Formula & Case & Functional & Remark & Gallium 2p core-level binding energy minus its mean value in the film without defects [eV] \\
\hline
low-density a-InGaZnO$_4$ model with ρ = 5.24 g·cm⁻³ & Ga atom (neighbours O at 1.83, 1.85 and 1.90 Å; H at 1.60 Å; nearest metal Zn at 3.13 Å; 1.6 Å from the defect) at an O vacancy holding one H (charge +1; as H on metal; the missing O was bonded to 2 In, 1 Ga and 1 Zn; nearest metals Ga at 1.8 Å, Zn at 2.0 Å, In at 2.5 Å, In at 3.1 Å and In at 3.7 Å) & LAK ΔSCF on r2SCAN geometries & not checked against measurements; a learned potential made the glass; without the cell's charged background, about 0.2 eV higher per unit of positive charge & -0.18 \\